Within r²SCAN + Landauer transport, the Σ61 (954)[-111] symmetric tilt grain boundary in fcc Ir (remark: this method missed its lab check; may not be converged) is found to have an area-specific resistance of 0.595 fΩ m², a mean reflection coefficient for electrons of 54.3 % and an area-normalized Landauer conductance of 0.9125 ×10¹⁵ S/m².